Simulation summary

optB88-vdW on rev-vdW-DF2 geometries gives an ordered monolayer of the amine C10H6F17N (R-NH2 → RNH2*, R = 1H,1H,2H,2H-perfluorodecyl) on α-Al2O3 (surface orientation (0001), no adsorbates) (remark: not checked against measurements; a small difference, which magnifies errors) a ΔE per added molecule (2.04 → 2.56 molecules/nm², ΔE < 0 favorable) of -2.7 eV and a ΔE per added molecule (2.56 → 3.41 molecules/nm², ΔE < 0 favorable) of -2.5 eV.

r2SCAN+rVV10 on rev-vdW-DF2 geometries predicts that an ordered monolayer of the alcohol C18H38O (R-OH → RO* + ½ H2, R = octadecyl) on unmodified molybdenum (110) (remark: not checked against measurements; a small difference, which magnifies errors) has a ΔE per added molecule (3.58 → 4.09 molecules/nm², ΔE < 0 favorable) of -2.8 eV and a ΔE per added molecule (4.09 → 4.77 molecules/nm², ΔE < 0 favorable) of -3.0 eV.